| formula | space group | system | method | remark | result |
|---|---|---|---|---|---|
| (010)-oriented SnHgS2 surface | #2 | d_slab = 10.4 Å | DFT-LDA | - | density of states within about 0.2 eV of the Fermi level 0.389 states/eV per atom |
| Mg2Sc6O | Fm-3m | Ca substituting for Mg, 1 in 8 | DFT (PBEsol) | - | density of states within about 0.4 eV of the Fermi level 1.189 states/eV per atom |
| MgIrCuAl | #216 | Ni-on-Ir substitution (Ni_{Ir}), site fraction 1/8 | DFT (PBEsol) | - | substitution energy 0.6 eV |
| Au2Cu2Sn | #127 | Pb-on-Sn substitution (Pb_{Sn}), site fraction 1/6 | optB88-vdW | doubtful: it includes the strain energy of another functional's geometry | substitution energy 0.2 eV |